First-principles data

amorphous Ge50Sb5Se27Te18 by r2SCAN+rVV10 (remark: a learned potential made the glass; this method failed its lab check; its conductivities tend to be low) => 600 K thermal conductivity by the Allen-Feldman (AF) method 0.186 W m-1 K-1
glassy MgO/Ga2O3-doped SnO2 (19.5 mol% MgO and 2.6 mol% Ga2O3) by r2SCAN+rVV10 (remark: a learned potential made the glass; this method failed its lab check; its conductivities tend to be low) => 600 K thermal conductivity by the Allen-Feldman (AF) method 0.961 W m-1 K-1
glassy SnO2-ZnO-Ga2O3 (38.9 mol% ZnO and 14.3 mol% Ga2O3, balance SnO2) by r2SCAN+rVV10 (remark: a learned potential made the glass; this method failed its lab check; its conductivities tend to be low) => 600 K thermal conductivity by the Allen-Feldman (AF) method 0.944 W m-1 K-1
amorphous Si50Al21La17Sr12 oxide by r2SCAN+rVV10 (remark: a learned potential made the glass; this method failed its lab check; its conductivities tend to be low) => 100 K thermal conductivity by the Allen-Feldman (AF) method 0.378 W m-1 K-1, 150 K thermal conductivity by the Allen-Feldman (AF) method 0.513 W m-1 K-1, 200 K thermal conductivity by the Allen-Feldman (AF) method 0.608 W m-1 K-1, 250 K thermal conductivity by the Allen-Feldman (AF) method 0.676 W m-1 K-1, 400 K thermal conductivity by the Allen-Feldman (AF) method 0.796 W m-1 K-1, 500 K thermal conductivity by the Allen-Feldman (AF) method 0.838 W m-1 K-1
glassy Te76Si15Sb9 by r2SCAN+rVV10 (remark: a learned potential made the glass; this method failed its lab check; its conductivities tend to be low) => 600 K thermal conductivity by the Allen-Feldman (AF) method 0.117 W m-1 K-1
glassy Hf0.84Ti0.16O2 by r2SCAN+rVV10 (remark: a learned potential made the glass; this method failed its lab check; its conductivities tend to be low) => 100 K thermal conductivity by the Allen-Feldman (AF) method 0.412 W m-1 K-1, 150 K thermal conductivity by the Allen-Feldman (AF) method 0.579 W m-1 K-1, 200 K thermal conductivity by the Allen-Feldman (AF) method 0.708 W m-1 K-1, 250 K thermal conductivity by the Allen-Feldman (AF) method 0.805 W m-1 K-1, 400 K thermal conductivity by the Allen-Feldman (AF) method 0.963 W m-1 K-1, 500 K thermal conductivity by the Allen-Feldman (AF) method 1.01 W m-1 K-1
glassy Zr0.83Hf0.17O2 by r2SCAN+rVV10 (remark: a learned potential made the glass; this method failed its lab check; its conductivities tend to be low) => 600 K thermal conductivity by the Allen-Feldman (AF) method 1.13 W m-1 K-1
amorphous Ge49Te29Se22 by r2SCAN+rVV10 (remark: a learned potential made the glass; this method failed its lab check; its conductivities tend to be low) => 600 K thermal conductivity by the Allen-Feldman (AF) method 0.180 W m-1 K-1
amorphous Ge29S64Te7 by r2SCAN+rVV10 (remark: a learned potential made the glass; this method failed its lab check; its conductivities tend to be low) => 600 K thermal conductivity by the Allen-Feldman (AF) method 0.197 W m-1 K-1
glassy Se49Te45Ge6 by r2SCAN+rVV10 (remark: a learned potential made the glass; this method failed its lab check; its conductivities tend to be low) => 100 K thermal conductivity by the Allen-Feldman (AF) method 0.128 W m-1 K-1, 150 K thermal conductivity by the Allen-Feldman (AF) method 0.132 W m-1 K-1, 200 K thermal conductivity by the Allen-Feldman (AF) method 0.134 W m-1 K-1, 250 K thermal conductivity by the Allen-Feldman (AF) method 0.135 W m-1 K-1, 400 K thermal conductivity by the Allen-Feldman (AF) method 0.136 W m-1 K-1, 500 K thermal conductivity by the Allen-Feldman (AF) method 0.136 W m-1 K-1
glassy Ga2O3/ZrO2-doped SnO2 (11.7 mol% Ga2O3 and 6.7 mol% ZrO2) by r2SCAN+rVV10 (remark: a learned potential made the glass; this method failed its lab check; its conductivities tend to be low) => 100 K thermal conductivity by the Allen-Feldman (AF) method 0.457 W m-1 K-1, 150 K thermal conductivity by the Allen-Feldman (AF) method 0.621 W m-1 K-1, 200 K thermal conductivity by the Allen-Feldman (AF) method 0.735 W m-1 K-1, 250 K thermal conductivity by the Allen-Feldman (AF) method 0.816 W m-1 K-1, 400 K thermal conductivity by the Allen-Feldman (AF) method 0.945 W m-1 K-1, 500 K thermal conductivity by the Allen-Feldman (AF) method 0.984 W m-1 K-1
amorphous InGaO3 by r2SCAN+rVV10 (remark: a learned potential made the glass; this method failed its lab check; its conductivities tend to be low) => 100 K thermal conductivity by the Allen-Feldman (AF) method 0.448 W m-1 K-1, 150 K thermal conductivity by the Allen-Feldman (AF) method 0.583 W m-1 K-1, 200 K thermal conductivity by the Allen-Feldman (AF) method 0.673 W m-1 K-1, 250 K thermal conductivity by the Allen-Feldman (AF) method 0.735 W m-1 K-1, 400 K thermal conductivity by the Allen-Feldman (AF) method 0.831 W m-1 K-1, 500 K thermal conductivity by the Allen-Feldman (AF) method 0.859 W m-1 K-1
glassy Se55Ge24Te21 by r2SCAN+rVV10 (remark: a learned potential made the glass; this method failed its lab check; its conductivities tend to be low) => 100 K thermal conductivity by the Allen-Feldman (AF) method 0.119 W m-1 K-1, 150 K thermal conductivity by the Allen-Feldman (AF) method 0.125 W m-1 K-1, 200 K thermal conductivity by the Allen-Feldman (AF) method 0.128 W m-1 K-1, 250 K thermal conductivity by the Allen-Feldman (AF) method 0.129 W m-1 K-1, 400 K thermal conductivity by the Allen-Feldman (AF) method 0.131 W m-1 K-1, 500 K thermal conductivity by the Allen-Feldman (AF) method 0.132 W m-1 K-1
glassy ZrO2-PbO (30 mol% PbO, balance ZrO2) by r2SCAN+rVV10 (remark: a learned potential made the glass; this method failed its lab check; its conductivities tend to be low) => 100 K thermal conductivity by the Allen-Feldman (AF) method 0.346 W m-1 K-1, 150 K thermal conductivity by the Allen-Feldman (AF) method 0.490 W m-1 K-1, 200 K thermal conductivity by the Allen-Feldman (AF) method 0.593 W m-1 K-1, 250 K thermal conductivity by the Allen-Feldman (AF) method 0.664 W m-1 K-1, 400 K thermal conductivity by the Allen-Feldman (AF) method 0.772 W m-1 K-1, 500 K thermal conductivity by the Allen-Feldman (AF) method 0.803 W m-1 K-1
glassy SiO2/Al2O3-doped HfO2 (10.3 mol% SiO2 and 2.6 mol% Al2O3) by r2SCAN+rVV10 (remark: a learned potential made the glass; this method failed its lab check; its conductivities tend to be low) => 600 K thermal conductivity by the Allen-Feldman (AF) method 0.953 W m-1 K-1
glassy In0.68Ga0.32O1.5 by r2SCAN+rVV10 (remark: a learned potential made the glass; this method failed its lab check; its conductivities tend to be low) => 100 K thermal conductivity by the Allen-Feldman (AF) method 0.438 W m-1 K-1, 150 K thermal conductivity by the Allen-Feldman (AF) method 0.570 W m-1 K-1, 200 K thermal conductivity by the Allen-Feldman (AF) method 0.659 W m-1 K-1, 250 K thermal conductivity by the Allen-Feldman (AF) method 0.720 W m-1 K-1, 400 K thermal conductivity by the Allen-Feldman (AF) method 0.812 W m-1 K-1, 500 K thermal conductivity by the Allen-Feldman (AF) method 0.840 W m-1 K-1
amorphous Hf76Ti13La11 oxide by r2SCAN+rVV10 (remark: a learned potential made the glass; this method failed its lab check; its conductivities tend to be low) => 100 K thermal conductivity by the Allen-Feldman (AF) method 0.406 W m-1 K-1, 150 K thermal conductivity by the Allen-Feldman (AF) method 0.564 W m-1 K-1, 200 K thermal conductivity by the Allen-Feldman (AF) method 0.685 W m-1 K-1, 250 K thermal conductivity by the Allen-Feldman (AF) method 0.773 W m-1 K-1, 400 K thermal conductivity by the Allen-Feldman (AF) method 0.917 W m-1 K-1, 500 K thermal conductivity by the Allen-Feldman (AF) method 0.962 W m-1 K-1
amorphous C38Si38H24 at 2.109 g/cm³ by r2SCAN+rVV10 (remark: a learned potential made the glass; this method failed its lab check; its conductivities tend to be low) => 600 K thermal conductivity by the Allen-Feldman (AF) method 0.993 W m-1 K-1
glassy Y2O3-doped ZrO2 (13 mol% Y2O3) by r2SCAN+rVV10 (remark: a learned potential made the glass; this method failed its lab check; its conductivities tend to be low) => 600 K thermal conductivity by the Allen-Feldman (AF) method 1.14 W m-1 K-1
amorphous Si76Sr24 oxide by r2SCAN+rVV10 (remark: a learned potential made the glass; this method failed its lab check; its conductivities tend to be low) => 100 K thermal conductivity by the Allen-Feldman (AF) method 0.388 W m-1 K-1, 150 K thermal conductivity by the Allen-Feldman (AF) method 0.521 W m-1 K-1, 200 K thermal conductivity by the Allen-Feldman (AF) method 0.613 W m-1 K-1, 250 K thermal conductivity by the Allen-Feldman (AF) method 0.679 W m-1 K-1, 400 K thermal conductivity by the Allen-Feldman (AF) method 0.801 W m-1 K-1, 500 K thermal conductivity by the Allen-Feldman (AF) method 0.846 W m-1 K-1
glassy Hf0.5Ba0.24Si0.18La0.08O0.82N0.6 by r2SCAN+rVV10 (remark: a learned potential made the glass; this method failed its lab check; its conductivities tend to be low) => 100 K thermal conductivity by the Allen-Feldman (AF) method 0.320 W m-1 K-1, 150 K thermal conductivity by the Allen-Feldman (AF) method 0.407 W m-1 K-1, 200 K thermal conductivity by the Allen-Feldman (AF) method 0.472 W m-1 K-1, 250 K thermal conductivity by the Allen-Feldman (AF) method 0.520 W m-1 K-1, 400 K thermal conductivity by the Allen-Feldman (AF) method 0.600 W m-1 K-1, 500 K thermal conductivity by the Allen-Feldman (AF) method 0.626 W m-1 K-1
glassy Al2O3-MgO-TiO2 (29.6 mol% MgO and 29.6 mol% TiO2, balance Al2O3) by r2SCAN+rVV10 (remark: a learned potential made the glass; this method failed its lab check; its conductivities tend to be low) => 100 K thermal conductivity by the Allen-Feldman (AF) method 0.573 W m-1 K-1, 150 K thermal conductivity by the Allen-Feldman (AF) method 0.881 W m-1 K-1, 200 K thermal conductivity by the Allen-Feldman (AF) method 1.11 W m-1 K-1, 250 K thermal conductivity by the Allen-Feldman (AF) method 1.27 W m-1 K-1, 400 K thermal conductivity by the Allen-Feldman (AF) method 1.54 W m-1 K-1, 500 K thermal conductivity by the Allen-Feldman (AF) method 1.63 W m-1 K-1
glassy ZrO2-Bi2O3-TiO2 (22.4 mol% TiO2 and 17.6 mol% Bi2O3, balance ZrO2) by r2SCAN+rVV10 (remark: a learned potential made the glass; this method failed its lab check; its conductivities tend to be low) => 100 K thermal conductivity by the Allen-Feldman (AF) method 0.377 W m-1 K-1, 150 K thermal conductivity by the Allen-Feldman (AF) method 0.539 W m-1 K-1, 200 K thermal conductivity by the Allen-Feldman (AF) method 0.657 W m-1 K-1, 250 K thermal conductivity by the Allen-Feldman (AF) method 0.740 W m-1 K-1, 400 K thermal conductivity by the Allen-Feldman (AF) method 0.870 W m-1 K-1, 500 K thermal conductivity by the Allen-Feldman (AF) method 0.909 W m-1 K-1
amorphous Ge14As8Se78 by r2SCAN+rVV10 (remark: a learned potential made the glass; this method failed its lab check; its conductivities tend to be low) => 600 K thermal conductivity by the Allen-Feldman (AF) method 0.131 W m-1 K-1